Task: estimate the r2SCAN+rVV10 result for bilayer TaNi2Te2.
Answer: out-of-plane interlayer force constant per unit area 49.2 GPa/nm, shear stiffness 16.5 GPa/nm and vertical gap between the layers' outermost atomic centres 3.28 Å

Q: What does r2SCAN+rVV10 with HSE06 band edges give for gallium arsenide (110)/strontium titanate (110)?
A: The valence band lineup (film measured from the substrate) is 3.16 eV and the conduction band lineup (film measured from the substrate) is 1.13 eV.
Experiment gives the interface of GaAs with SrTiO3 a conduction band offset of 0.6 eV (GaAs's edge is the higher, film, (001) face, 298 K, type-II; from measured valence offset and band gaps; p-GaAs, XPS). Experiment gives the interface of SrTiO3 with GaAs a valence band offset of 2.5 eV (in size, (001) face, SrTiO3 on GaAs(001), photoemission).